| Crystal | Symmetry | System | Functional | Result |
|---|---|---|---|---|
| Mg3CdZn2O6 | P3m1 | In substituting for Zn (site 2 of 2), 1 in 6 | r2SCAN | unit-cell edge length a 3.322 Å; c-axis lattice parameter 16.11 Å; average nearest-neighbor distance at the 4-coordinate dopant site 2.110 Å; ΔV_atom/V_atom 2.363 % |
| ordered Hf₀.₇₅Zr₀.₂₅O₂ | Pmm2, orthorhombic | Hf-site Bi (site 1 of 2), 1 in 6 | PBEsol | unit-cell edge length a 3.602 Å; lattice parameter b 7.213 Å; c-axis lattice parameter 5.235 Å; average nearest-neighbor distance at the 4-coordinate dopant site 2.190 Å; ΔV_atom/V_atom 3.129 % |